r2SCAN+rVV10 run on NH₂ adsorbed on bare Ge(111), with adatoms and rest atoms (2×2), coverage 0.60 per nm², intact (remark: the gap nearly closes, so it's sensitive to the cell and method; at best metastable, as a reacted form is lower in r2SCAN+rVV10) finished: net Bader charge on the adsorbate = -0.50 e, vacuum level shift on adsorption = -0.11 eV, magnitude of the adsorbate's Hirshfeld spin moment = 0.00 μB
rev-vdW-DF2 run on AlH(CH3)2 adsorbed on Al-terminated θ-CuAl2(001) precovered with 2.2 Me-amd per nm², 1.83 nm² cell, Me-amd: N,N'-dimethylacetamidinate (remark: the layer has a lower arrangement that the search missed) finished: net Bader charge on the adsorbate = -0.54 e, work function change on adsorption = 0.20 eV, highest harmonic wavenumber of the adsorbate = 3021 cm-1
rev-vdW-DF2 run on NH3 adsorbed on Ir(211) precovered with 9.1 NH per nm², 1.09 nm² cell finished: net Bader charge on the adsorbate = 0.21 e, work function change on adsorption = -0.08 eV, highest harmonic wavenumber of the adsorbate = 3428 cm-1
rev-vdW-DF2 run on H₂O on Ru(10-15) with 1.2 dmpd nm⁻² preadsorbed, 1.69 nm² cell, dmpd: 2,4-dimethylpentadienyl finished: net Bader charge on the adsorbate = 0.00 e, work function change on adsorption = -0.02 eV, highest harmonic wavenumber of the adsorbate = 3449 cm-1